Computed values

| formula | space group | case | theory | remark | result |
|---|---|---|---|---|---|
| HfPo | No. 194 | - | GGA-PBEsol | - | density of states within about 0.4 eV of the Fermi level 0.429 states/eV per atom |
| Nb3Au | Pm-3n | - | HSE12s | - | density of states within about 0.4 eV of the Fermi level 1.054 states/eV per atom |
| La2CeSn3Bi6 | C2/m | - | HSE | - | density of states within about 0.4 eV of the Fermi level 0.584 states/eV per atom |
| ZrPtSi2 | No. 11 | neutral missing silicon atom (8-fold site), 32-atom host supercell | r²SCAN | - | density of states within about 0.4 eV of the Fermi level 0.339 states/eV per atom |
| Y2BiO2 | No. 139 | yttrium-site cadmium, 25% Cd doping | BEEF-vdW | - | density of states within about 0.4 eV of the Fermi level 0.243 states/eV per atom |
| La2TiRh4Si3 | No. 21 | silicon-site zinc (4-fold site), 1/9 substitution | rev-vdW-DF2 | - | density of states within about 0.4 eV of the Fermi level 0.702 states/eV per atom |
| CaYB2O6 | No. 148 | boron-site aluminum, 1/8 substitution | SCAN | - | density of states within about 0.4 eV of the Fermi level 0.525 states/eV per atom |
| A15 V3Au | - | gold-site molybdenum, 1/8 substitution | r2SCAN+SOC | - | density of states within about 0.4 eV of the Fermi level 1.215 states/eV per atom |
| silver | - | substitutional rhenium, 1/27 substitution | AM05 | doubtful | density of states within about 0.4 eV of the Fermi level 0.377 states/eV per atom; net spin moment of the cell 2.412 μB; largest spin moment on one atom 1.826 μB |
| Ba4Ga3Ge | Pmm2 | neutral Ge vacancy, 32-atom cell | HSE | - | density of states within about 0.4 eV of the Fermi level 0.735 states/eV per atom |
| ZrWMo2S8 | P3m1 | In substituting for Mo (site 2 of 2), 1 in 8 | rVV10 | - | density of states within about 0.4 eV of the Fermi level 0.276 states/eV per atom |
| Ir3PtGe4 | No. 6 | neutral missing iridium atom (site 1 of 3), 32-atom host supercell | GGA-PBEsol | - | density of states within about 0.4 eV of the Fermi level 0.328 states/eV per atom |
| La2ZnN2 | I4/mmm | C substituting for N, 1 in 10 | HSE12 | doubtful: the cells may differ in a second way, such as a distortion that only some of them made, so their differences needn't come from the stated change | density of states within about 0.4 eV of the Fermi level 0.183 states/eV per atom |
| ZrPtIn | No. 216 | - | vdW-DF-C09 | - | density of states within about 0.4 eV of the Fermi level 1.227 states/eV per atom |
| Hf3Zr3C2N4 | No. 156 | carbon-site germanium (next to 6 Zr), 1/6 substitution | GGA-PBEsol | - | density of states within about 0.4 eV of the Fermi level 0.284 states/eV per atom |
| TaRh6Pt5 | No. 65 | neutral tantalum on the platinum site (site 2 of 3), 36-atom host supercell | r2SCAN+SOC | - | density of states within about 0.4 eV of the Fermi level 0.979 states/eV per atom |